First-principles data

formula	space group	case	theory	remark	result	observed
TaNb2 intermetallic	I4/mmm, No. 139	-	HISS+SOC	-	D(E) averaged from about 0.2 eV below to about 0.2 eV above E_F 1.162 states/eV per atom; average band velocity magnitude at E_F 5.390 10⁵ m/s	-
Mg3SSe2	Cc	Cl substituting for S, 1 in 6	GGA-PBEsol	doubtful	energy of substitution 1.31 eV	-
hafnium titanium nitride (HfTi2N)	Cmmm, No. 65	Si_Ti defect, 1/18 substitution	GGA-PBEsol	-	D(E) averaged from about 0.4 eV below to about 0.4 eV above E_F 0.578 states/eV per atom	-
TaCo2Al intermetallic	Fm-3m, No. 225	(110) surface, 6.2 Å thick film	HSE	-	magnetic moment per atom 0.50 μ_B/atom	-
barium yttrium oxide (Ba2Y2O5)	C2/m, No. 12	(010) surface, 8.5 Å thick film	LDA	doubtful: it includes the strain energy of another functional's geometry	surface energy per unit area 0.99 J m⁻²	-
uranium ruthenium silicide (URu2Si2)	C2/m, No. 12	-	r²SCAN	-	D(E) averaged from about 0.4 eV below to about 0.4 eV above E_F 0.649 states/eV per atom; highest spin magnetic moment among all atomic sites 2.199 μ_B	URu2Si2 (CeCu2Si2 type, I4/mmm): ordered moment = 0.03 μB (for U)
Ti4FeNi intermetallic	P4/mmm, No. 123	(101) surface, 11.3 Å thick film	r2SCAN+rVV10	-	vacuum work function 3.36 eV	-
Pb2SSe	-	atomically thin sheet	GGA-PBEsol	-	orientationally averaged effective hole mass (harmonic average) 0.157 m₀	-
SrPd2GeP	I4mm, No. 107	Pt_Pd defect, 1/10 substitution	r²SCAN	-	lattice parameter a 4.330 angstrom; unit cell dimension c 9.997 angstrom; mean distance between the dopant and its 4 nearest neighbours 2.483 angstrom; volumetric strain based on volume per atom 0.174 %	-
hafnium zirconium titanium nitride (HfZr4TiN6)	P3m1, No. 156	O_N defect (site 1 of 6), 1/18 substitution	r²SCAN	-	D(E) averaged from about 0.4 eV below to about 0.4 eV above E_F 0.335 states/eV per atom	-
Sc4AuGa3 intermetallic	P4/mmm, No. 123	(110) surface, 11.8 Å thick film	GGA-PBEsol	-	vacuum work function 3.97 eV	-
BaCdP2O7	P-1	Cs substituting for Ba, 1 in 4	r²SCAN	-	lattice parameter a 5.659 angstrom; unit cell dimension b 7.187 angstrom; unit cell dimension c 7.810 angstrom; mean distance between the dopant and its 10 nearest neighbours 3.096 angstrom; volumetric strain based on volume per atom 3.681 %	-